DFT results

crystal	system	method	remark	log10 of the forward rate constant in s⁻¹ (200 °C)	log10 of the forward rate constant in s⁻¹ (300 °C)	log10 of the forward rate constant in s⁻¹ (400 °C)	log10 of the backward rate constant in s⁻¹ (300 °C, per site at unit coverages)
elementary step N₂H₄* → NH₂NH* + H* on CH₃-covered Ru(0001) with 5.9 preadsorbed CH₃ per nm²	1.02 nm² cell	harmonic transition-state theory on rev-vdW-DF2	this method missed its lab check on clean surfaces' barriers	7.3	8.4	9.1	2.2